DFT results

Formula; Space group; observed; Theory; Result
LaCo4Si3P9; R3; -; r²SCAN; "density 5.08 g/cm³; energy above competing phases 28 meV/atom; cohesive energy 4.56 eV/atom; states at Fermi level 0.01 per eV per atom"
HfRh3; Pm-3m; -; r²SCAN; "density 13.47 g/cm³; energy above competing phases -94 meV/atom; cohesive energy 6.45 eV/atom; states at Fermi level 0.80 per eV per atom"
hexagonal Li₃Ce₃BeB₂; P6̄2m, No. 189; -; r²SCAN; "density 5.02 g/cm³; energy above competing phases 344 meV/atom; cohesive energy 3.51 eV/atom; states at Fermi level 0.89 per eV per atom"
half-Heusler titanium nickel tin; F4̄3m, No. 216; density 7.14 g/cm³ (AgAsMg type, powder, X-ray density); r²SCAN; "density 7.27 g/cm³; energy above competing phases -144 meV/atom; cohesive energy 4.78 eV/atom"
monoclinic TaI₂ClF₆; C2/c, No. 15; -; rev-vdW-DF2; "density 4.30 g/cm³; energy above competing phases 66 meV/atom"
monoclinic Be₂VN₃; Cc, No. 9; -; r²SCAN; "density 3.54 g/cm³; cohesive energy 5.51 eV/atom"
hexagonal LiSnN; P6₃mc, No. 186; -; optB86b-vdW; "density 5.11 g/cm³; energy above competing phases 31 meV/atom"
Y2CuSi3; Imm2; -; GGA-PBEsol; "density 4.96 g/cm³; states at Fermi level 0.36 per eV per atom"